First-principles data

According to r2SCAN, interstitial Cl in amorphous In-Zn oxide (In:Zn = 1:1) (mean over sites) (remark: a learned potential made the glass; not checked against measurements; a lower hop is often missed; one hop doesn't show how mobile it is) has a lowest single-hop migration barrier of Cl, charge -1 of 1.41 eV.
At the r2SCAN level, amorphous indium gallium zinc oxide (In:Ga:Zn = 4:1:1 in atomic ratio) with interstitial oxygen (site average) (remark: a learned potential made the glass; not checked against measurements; it may sooner change its charge at most sites; a lower hop is often missed) shows a lowest single-hop barrier (charge -2, the spare oxide ion moves on) of 0.90 eV and a lowest single-hop barrier (charge 0, the O-O bond passes to another pair of O) of 0.97 eV.
At the HISS level, O interstitial in an amorphous In-Zn mixed oxide (In:Zn = 1:2 by moles of metal) (site average) (remark: a learned potential made the glass; not checked against measurements; it may sooner change its charge at most sites; a lower hop is often missed) shows a lowest single-hop barrier (charge 0, the O-O bond passes to another pair of O) of 1.80 eV.
According to HSE06, O interstitial in an amorphous Ga-Zn mixed oxide (Ga:Zn = 1:2 by moles of metal) (site average) (remark: a learned potential made the glass; not checked against measurements; it may sooner change its charge at some sites; a lower hop is often missed) has a lowest single-hop barrier (charge -2, the spare oxide ion moves on) of 0.84 eV.
According to r2SCAN, (O₂)_i in a-GaZnO (Ga:Zn = 5:1) (mean over sites beside voids) (remark: a learned potential made the glass; not checked against measurements; it may sooner change its charge at most sites; a lower hop is often missed; one hop doesn't show how mobile it is) has a lowest E_m (single O₂ hop, q = 0) of 1.71 eV.
At the HSE06 (relaxed in HSE06) level, H_O (one H on an O site) in amorphous In-Si-Zn oxide with In:Si:Zn = 3:1:2 (site average) (remark: a learned potential made the glass; not checked against measurements) shows a minimum barrier for a single hop converting M–H to hydroxyl, q = +1 of 1.10 eV.
According to r2SCAN, amorphous indium gallium zinc oxide (In:Ga:Zn = 1:2:1 in atomic ratio) with interstitial oxygen (site average) (remark: a learned potential made the glass; not checked against measurements; it may sooner change its charge at most sites; a lower hop is often missed) has a lowest single-hop barrier (charge 0, the O-O bond passes to another pair of O) of 1.13 eV.
At the DD-PBE0 level, an interstitial O2 molecule in amorphous Ga-Zn oxide (Ga:Zn = 2:1) (mean over sites beside voids) (remark: a learned potential made the glass; not checked against measurements; it may sooner change its charge at most sites; a lower hop is often missed; one hop doesn't show how mobile it is) shows a lowest E_m (single O₂ hop, q = 0) of 1.56 eV.